We ran mBEEF on a 2D sheet of HgBr₂ in P3̄m1 (1L) and found that its conduction band minimum below the vacuum level is 5.0 eV.
When a (100)-oriented surface of Sr₂MgRhO₆ in I4/m (d_slab = 8.3 Å) is calculated with GGA-PBEsol (remark: not the ground state; doubtful), the electronic DOS in a window of about ±0.2 eV centered on the Fermi energy is 0.501 states/eV per atom, the DOS spin polarization near EF is -16.87 % and the highest spin magnetic moment among all atomic sites is 0.990 Bohr magnetons.
When Zr₂V₃Ir in P6₃/mmc is calculated with GGA-PBEsol, the electronic DOS in a window of about ±0.4 eV centered on the Fermi energy is 1.050 states/eV per atom.
When lutetium replacing magnesium (Lu_Mg) in MgO₂ in Pa3̄ (1-in-16 replacement) is calculated with GGA-PBEsol, the total spin magnetic moment of the cell is 1 Bohr magnetons and the highest spin magnetic moment among all atomic sites is 0.069 Bohr magnetons.
We ran r²SCAN on KCdBi in P4/nmm and found that its lattice parameter a is 4.951 Å, its cell length c is 8.325 Å, its mass per unit volume is 5.867 g/cc, its average nearest-neighbour interatomic distance is 3.248 Å and its mean Cd–neighbor distance (4 nearest neighbors) is 3.054 Å.
We ran LDA on a (111)-oriented surface of Ca₂Rh₆B in Fm3̄m (d_slab = 4.7 Å) and found that its work function is 3.9 eV.
When Ra₂Bi₃SbO₁₂ in C2 is calculated with r²SCAN, the formation energy from the elements is -1.7 eV atom⁻¹.
We ran TASK on a (010) film of FrNa2Bi (about 8 Å thick (on the ordered crystal's own axes), with Li for the outermost Na) and found that its conduction band minimum below the vacuum level is 1.1 eV.
When Hf₂Pt₉Ga in P4/mmm is calculated with r2SCAN+SOC, the electronic DOS in a window of about ±0.4 eV centered on the Fermi energy is 0.372 states/eV per atom.
We ran GGA-PBEsol on a neutral cobalt-on-nickel antisite defect (Co_Ni) in TiCo₂NiSi₂ in P2₁/m (24-site supercell) and found that its electronic DOS in a window of about ±0.4 eV centered on the Fermi energy is 0.686 states/eV per atom.
When a (112̄0)-oriented surface of MgPbSe₂ in R3m (d_slab = 12.0 Å) is calculated with sX-LDA, the IP is 5.2 eV.
When Rh substituting for Cu in Cu2Al3 in P-3m1 (1 in 18) is calculated with SevenNet-0 (machine-learned potential), the substitution energy E_sub is -2.4 eV.
When IrPd₃Ni₄Si₈ in Cm is calculated with GGA-PBEsol, the electronic DOS in a window of about ±0.4 eV centered on the Fermi energy is 0.291 states/eV per atom.
We ran LDA+SOC on a neutral native aluminum interstitial (Alᵢ) in CoPt₂Al₄ in R3̄m (28-site supercell) and found that its electronic DOS in a window of about ±0.4 eV centered on the Fermi energy is 0.354 states/eV per atom, its total spin magnetic moment of the cell is 0.002 Bohr magnetons and its highest spin magnetic moment among all atomic sites is 0.003 Bohr magnetons.
When a (010)-oriented surface of TaNbNi₂Al₄ in Cm (d_slab = 7.5 Å) is calculated with GGA-PBEsol, the surface energy σ is 2.0 J/m^2.
When a (112̄0)-oriented surface of Pb₃Sn₂Se₄Te in R3m (d_slab = 4.3 Å) is calculated with LDA, the conduction band minimum below the vacuum level is 3.8 eV.
We ran DD-RSH-CAM on antimony replacing selenium (Sb_Se) (site 1 of 3) in Cs₂GeSe₃ in C2/m (1-in-18 replacement) and found that its calculated largest energy gap near the Fermi level is 2.543 eV, its calculated energy gap between occupied and unoccupied states is 2.543 eV, its total spin magnetic moment of the cell is 1 Bohr magnetons and its highest spin magnetic moment among all atomic sites is 0.562 Bohr magnetons.
When a sheet of 2H-SnS2 in P-3m1 (5 layers) is calculated with r2SCAN+D3(BJ), the CBM effective mass is 0.38 m₀.
When a (110)-oriented surface of V₂In in I4/mmm (d_slab = 11.2 Å) is calculated with LDA (remark: doubtful: it includes the strain energy of another functional's geometry), the surface energy σ is 2.1 J/m^2.
We ran TM on the (010) surface of Sc3AsTe in P21/m (3.9 Å film) and found that its work function is 3.4 eV.
We ran HSE on a (110)-oriented surface of MgCu₅ in C2/m (d_slab = 10.0 Å) and found that its work function is 4.3 eV.
When a (110)-oriented surface of full-Heusler TiFe₂Si (d_slab = 4.0 Å) is calculated with r²SCAN (remark: doubtful), the average nearest-neighbour interatomic distance is 2.384 Å, the geometric slab thickness excluding atomic radii is 2.576 Å and the shortest interatomic contact is 2.365 Å.
When a (101̄0) surface slab of Hf₆Sb₂As (about 13 Å thick, orientation given in the ordered crystal's axes, with niobium in place of the outermost hafnium) is calculated with MGGAC, the work function is 4.2 eV.
When the (11-20) surface of AgAlSe2 in P3m1 (7.4 Å film) is calculated with SevenNet-0 (machine-learned potential), the surface energy σ is -0.1 J/m^2.